DFT results

| Formula | Space group | System | Theory | Remark | Result |
|---|---|---|---|---|---|
| AlBrI3 adsorbed on Al-terminated γ-TiAl(110) | - | - | rev-vdW-DF2 | - | maximum Al-I bond length within the adsorbate 2.99 angstrom |
| hexagonal Si3N4 | P63/m | β-Si3N4-type lattice, equal triaxial tensile stresses | r²SCAN | on a k-mesh that may miss the band edges | calculated band-gap energy at a mean linear strain of 10% 2.16 eV; calculated band-gap energy at a mean linear strain of 12% 1.52 eV; calculated band-gap energy at a mean linear strain of 13% 1.21 eV; calculated band-gap energy at a mean linear strain of 13.5% 1.06 eV |
| aqueous conversion of [Ti(H3SiO4)(OH)5]²⁻ (octahedral, singlet, ligand bound by 1 O, protonated at O ×3) to [TiO(H2SiO4)(OH)2]²⁻ (tetrahedral, singlet, ligand bound by 1 O, protonated at O ×2) | - | balanced by liquid water; ligand, in any protonation state: silicate | r²SCAN-D4/SMD//B3LYP-D4 with no outer waters | not checked against measurements | Gibbs energy change under standard-state conditions at 25 °C 0.4 kJ/mol |
| interstitial O in amorphous In-Ga-Zn oxide (In:Ga:Zn = 2:3:1) | - | at a site where it rests at charge 0 as a peroxide ion, with O bonded to Ga at 1.95 Å, In at 2.11 Å, and O bonded to Ga at 2.09 Å, In at 2.17 Å, In at 2.27 Å, Fermi level at the conduction band minimum, against ½O2 | HSE | a learned potential made the glass; not checked against measurements, and a related check on crystals missed; one site in one model | defect formation energy E^f[X^q] for q = 0 0.92 eV; defect formation energy E^f[X^q] for q = -2 -1.43 eV |
| unsupported (010) thin film of β-phase (C2/m) Ga2O3 with a thickness of 9 cation layers | - | 12.2 x 3.0 x 5.8 Å reference cell for hkl, uncovered surfaces | r²SCAN+rVV10 | not checked against measurements | ⟨d_bond⟩ in cation layer 1 from the surface (both faces averaged) 1.851 angstrom; ⟨d_bond⟩ in cation layer 2 from the surface (both faces averaged) 1.897 angstrom; ⟨d_bond⟩ in cation layer 3 from the surface (both faces averaged) 1.930 angstrom; ⟨d_bond⟩ in cation layer 4 from the surface (both faces averaged) 1.931 angstrom; ⟨d_bond⟩ in cation layer 5 from the surface (both faces averaged) 1.930 angstrom |
| amorphous In-Ga-Zn-O (In:Ga:Zn = 1:3:2) | - | O atom (bonded to 2 In and 2 Zn at 1.95 to 2.14 Å), melt-quench model no. 2, without defects | LAK on r²SCAN geometries | such values missed their lab check; a learned potential made the glass | ¹⁷O C_Q -2.07 MHz |
| the reaction Ir(CH2CHCHCH2)(Cp)* + H* → Ir(CH2CHCHCH2)* + CpH* on Ir(211) | - | - | harmonic transition-state theory on optB88-vdW//rev-vdW-DF2 | the same calculation in rev-vdW-DF2 missed its lab check on barriers; the barrier may be far too high, as the path may not begin at the reactant's lowest pose; DFT didn't follow the whole path | lg(kf/s⁻¹) at 200 °C, site-normalised, unit coverages -11.3; lg(kf/s⁻¹) at 300 °C, site-normalised, unit coverages -7.0; lg(kf/s⁻¹) at 400 °C, site-normalised, unit coverages -4.0; log10 kb (s⁻¹ per site, unit coverages) at 300 °C -20.4 |
| Al4Ca | I4/mmm | r2SCAN structure | GGA-PBEsol | - | average carrier speed at the Fermi level 8.00 ×10⁵ m/s |